DFT results

* CaAgNiP2 (#119): DFT (PBEsol) volume 15.9 Å3/atom